{"compound": "Ti₄TaIn", "space_group": "C2/m", "method": "r2SCAN", "nearest-neighbour spacing d(Ti–Ti) [Å]": 2.76, "dNN(Ti–Ta) [Å]": 2.84, "dNN(Ti–In) [Å]": 2.91}
{"compound": "alpha-Ti₂Be₁₇", "method": "r2SCAN", "nearest-neighbour spacing d(Be–Be) [Å]": 2.10, "dNN(Ti–Be) [Å]": 2.55}
{"compound": "K2U2SnSe6", "space_group": "C2/m", "method": "r²SCAN+rVV10", "dNN(U–Se) [Å]": 2.84, "dNN(Sn–Se) [Å]": 3.00, "dNN(K–Se) [Å]": 3.30}
{"compound": "Ca₃UO₆", "space_group": "P2₁/c", "method": "r2SCAN", "dNN(U–O) [Å]": 2.06, "dNN(Ca–O) [Å]": 2.28}
{"compound": "TaNiRhCu", "space_group": "I4̄m2", "method": "r2SCAN", "dNN(Ni–Cu) [Å]": 2.64, "dNN(Ta–Ni) [Å]": 2.64, "dNN(Ta–Rh) [Å]": 2.64}
{"compound": "PuPt₂In₇", "space_group": "I4/mmm", "method": "r2SCAN", "dNN(Pt–In) [Å]": 2.76, "dNN(Pu–In) [Å]": 3.20}
{"compound": "Fe₂AuAl₃", "space_group": "P4/mmm", "method": "r2SCAN", "dNN(Fe–Al) [Å]": 2.46, "dNN(Au–Al) [Å]": 2.76}
{"compound": "RbSn", "space_group": "I4₁/acd", "method": "r2SCAN", "nearest-neighbour spacing d(Sn–Sn) [Å]": 2.96, "dNN(Rb–Sn) [Å]": 3.86}
{"compound": "La₃Zn₂Al₄", "space_group": "C2/m", "method": "r2SCAN", "dNN(Zn–Al) [Å]": 2.60, "dNN(La–Zn) [Å]": 3.22, "dNN(La–Al) [Å]": 3.23}
{"compound": "Ba₂NiPtO₆", "space_group": "P3̄m1", "method": "r²SCAN+U", "dNN(Ni–O) [Å]": 1.88, "dNN(Pt–O) [Å]": 2.02, "dNN(Ba–O) [Å]": 2.84}
{"compound": "Zn₂Ga₃", "space_group": "P3̄m1", "method": "r2SCAN", "dNN(Zn–Ga) [Å]": 2.62}
{"compound": "La₄SnSe₃", "space_group": "I4/mmm", "method": "r²SCAN+rVV10", "dNN(La–Se) [Å]": 3.06, "dNN(La–Sn) [Å]": 3.11}
{"compound": "Pd2PtCu6", "space_group": "C2/m", "method": "r2SCAN", "nearest-neighbour spacing d(Cu–Cu) [Å]": 2.56, "dNN(Pd–Cu) [Å]": 2.57, "dNN(Pt–Cu) [Å]": 2.59}
{"compound": "MgFe₂PdO₆", "space_group": "R3", "method": "r²SCAN+U", "dNN(Fe–O) [Å]": 1.95, "dNN(Pd–O) [Å]": 2.01, "dNN(Mg–O) [Å]": 2.02}
{"compound": "PdF4", "space_group": "Fdd2", "method": "r2SCAN", "dNN(Pd–F) [Å]": 1.84}
{"compound": "CaY3Ag2", "space_group": "Pmc21", "method": "r2SCAN", "dNN(Y–Ag) [Å]": 2.92, "dNN(Ca–Ag) [Å]": 3.07}
{"compound": "Bi₃OsO₇", "space_group": "P2₁", "method": "r2SCAN", "dNN(Os–O) [Å]": 1.94, "dNN(Bi–O) [Å]": 2.17}
{"compound": "Ni2RuRh5", "space_group": "I4/mmm", "method": "r2SCAN", "dNN(Ni–Rh) [Å]": 2.65, "nearest-neighbour spacing d(Rh–Rh) [Å]": 2.65, "dNN(Ru–Rh) [Å]": 2.65}
{"compound": "CsPm₃F₁₀", "space_group": "Fm3̄m", "method": "r2SCAN", "dNN(Pm–F) [Å]": 2.30, "dNN(Cs–F) [Å]": 2.94}
{"compound": "NbBr₃", "space_group": "P1̄", "method": "r²SCAN+rVV10", "dNN(Nb–Br) [Å]": 2.54}
{"compound": "Cs₃Sc₂PuTe₆", "space_group": "C2/m", "method": "r²SCAN+rVV10", "dNN(Sc–Te) [Å]": 2.98, "dNN(Pu–Te) [Å]": 3.13, "dNN(Cs–Te) [Å]": 3.69}
{"compound": "Li₄TiIrO₆", "space_group": "C2", "method": "r2SCAN", "dNN(Ti–O) [Å]": 1.96, "dNN(Ir–O) [Å]": 2.00, "dNN(Li–O) [Å]": 2.05}
{"compound": "Ba₂NiSn₃", "space_group": "Fmmm", "method": "r2SCAN", "dNN(Ni–Sn) [Å]": 2.48, "dNN(Ba–Sn) [Å]": 3.67}
{"compound": "Tl₃TiSb₃S₈", "space_group": "R3̄m", "method": "r²SCAN+rVV10", "dNN(Ti–S) [Å]": 2.49, "dNN(Sb–S) [Å]": 2.72, "dNN(Tl–S) [Å]": 3.10}